Formula  Case  Theory  Remark  Result
rutile cell of 16 TiO2 formula units with 2 Ti replaced with Al and 1 O atom removed  lowest arrangement found, (110) film strained 50% of the way to the lattice of MoO2, space group Cm  DD-PBE0 on r2SCAN+rVV10 geometries  not checked against measurements; the rutile cell can't hold a distortion that may lower it; for one orientation of the dopants  calculated energy band gap 3.35 eV
a (100) superlattice of rutile TiO2 and GeO2  1 and 3 cation planes in turn, stress-free, space group P2/m  HSE06 on r2SCAN+rVV10 geometries  not checked against measurements  calculated energy band gap 3.13 eV
planar-constrained hexagonal h-Al0.75Sc0.25N with 16.7% of the cations replaced by La  epitaxially strained to the (0001) plane of the wurtzite phase at 0% biaxial strain, single Al28Sc12La8N48 SQS  DFT (r2SCAN)  the same calculation in HSE06 missed its lab check  calculated energy band gap (counting any defect levels) 2.00 eV
HfO2 (Pca2₁) doped with Ti at 6.25% of the cation sublattice  -3% biaxially strained (111) film, disorder represented by a single Hf30Ti2O64 SQS, concerted polarization flip, polar and spacer layers exchanging roles  HSE06 on r2SCAN+rVV10 geometries  -  calculated energy band gap (at the transition state) 4.67 eV